Simulation summary

According to mBEEF, AsB5N3P in Imm2, orthorhombic has a ΔE_f of -0.35 eV atom⁻¹.